Simulation summary

At the rev-vdW-DF2 level, H abstraction from CH3CH2OH* forming CH2CH2OH* and H* on Mo(110) functionalized with 2.3 acac per nm² (1.75 nm² cell, acac: acetylacetonate) (remark: not checked against measurements; the layer has a lower arrangement that the search missed) shows a reaction energy with each species adsorbed separately of -0.13 eV.
At the r2SCAN with HSE06 band edges level, interstitial Si in Ga3AlP4 [P-43m] (an ordered alloy) (remark: a lower state may be missing; the guest may have taken a host atom's site; an unsure finite-size correction) shows a transition level ε(+4/+2) measured from the VBM of 0.47 eV and a transition level ε(+4/+2) measured down from the CBM of 1.81 eV.
At the harmonic transition-state theory on optB88-vdW//rev-vdW-DF2 level, the surface step Al(CH3)3(ads) → Al(CH3)2(ads) + CH3(ads) on Al/Sc-terminated Al3Sc(111) with a preadsorbed CH3 coverage of 8.6 nm⁻² (simulation cell of 1.16 nm² in the surface plane) (remark: the same calculation in rev-vdW-DF2 missed its lab check on clean surfaces' barriers; the barrier may be too high, as the path starts above the reactants' lowest state) shows a 200 °C forward rate constant, log10(k/s⁻¹) of -11.9, a 300 °C forward rate constant, log10(k/s⁻¹) of -8.0, a 400 °C forward rate constant, log10(k/s⁻¹) of -5.2, a log10(k_rev/s⁻¹) at 300 °C, per site at unit coverages of 5.0 and a log10 of the reactive uptake coefficient at 300 °C, excluding site blocking by the layer of -18.5.
At the PBEsol level, Ti diffusion along the Σ5(310)[001] symmetric tilt GB in bcc W (remark: the same calculation in r2SCAN missed its lab check) shows an Em(Ti_W–V_W) along [001] of 2.23 eV, an Em(Ti_W–V_W) along [1-30] of 2.27 eV, a diffusion barrier of the Ti interstitial or interstitialcy along [001] of 0.83 eV and a diffusion barrier of the Ti interstitial or interstitialcy along [1-30] of 0.83 eV.
At the HSE06 level, the Ta-Y pair (Ta_Hf–Y_Hf) in hafnium zirconate (HfZrO4) [Pc, #7] (polar orthorhombic phase, Hf and Zr in alternate (001) planes, charge +1, spin 1/2, about C1 symmetry, nucleus: Zr with 7 O at 2.04 to 2.26 Å, 3.13 Å from the atom with the most spin) (remark: a lower, rearranged state exists; the isotropic part lacks core polarization) shows a ⁹¹Zr anisotropic hyperfine coupling constant b (A∥ = a + 2b) of -0.29 MHz.
According to rev-vdW-DF2, an adlayer of MoCp on Si-terminated Mo5Si3(110) (simulation cell of 1.68 nm² in the surface plane) (remark: not checked against measurements) has a mean energy of formation per adsorbate from Mo(s), CH4(g) and H2(g) at 0.6 per nm² of 4.18 eV, a mean energy of formation per adsorbate from Mo(s), CH4(g) and H2(g) at 1.2 per nm² of 4.18 eV, a mean energy of formation per adsorbate from Mo(s), CH4(g) and H2(g) at 1.8 per nm² of 4.24 eV, a mean energy of formation per adsorbate from Mo(s), CH4(g) and H2(g) at 2.4 per nm² of 4.26 eV, a mean energy of formation per adsorbate from Mo(s), CH4(g) and H2(g) at 3.0 per nm² of 4.41 eV and a mean energy of formation per adsorbate from Mo(s), CH4(g) and H2(g) at 3.6 per nm² of 4.75 eV.
At the optB86b-vdW on r2SCAN geometries level, Rh diffusing by the vacancy mechanism in cubic trinickel silicide (Ni3Si) [Pm-3m, #221] (on the Ni sublattice, in a pair with one Ni vacancy) (remark: not checked against measurements) shows a vacancy–solute binding energy, positive for attraction of 0.07 eV.
At the rev-vdW-DF2 level, CH3 on Si-terminated tetragonal WSi2(112) at an initial Si adatom coverage of 14.5 × 10¹⁴ cm⁻² (simulation cell of 1.24 nm² in the surface plane) (remark: the surface itself rearranges; an adsorbed state may be short-lived; the search may have missed a lower arrangement of the layer) shows a minimum adsorbate–surface C–Si distance of 1.89 Å and an adsorbate C–H bond length of 1.10 Å.